Calculated properties

Task: estimate the r²SCAN result for a Si vacancy with added 3 H near the interface of SiO2 on 4H-SiC(11-20) (2.3 Å into the 4H-SiC from interface 1) (remark: one site in one model; not checked against measurements).
Answer: binding energy (positive if bound) relative to 3 separate atoms of interstitial H 6.8 Å into the 4H-SiC (Fermi level at the CBM of 4H-SiC) 8.26 eV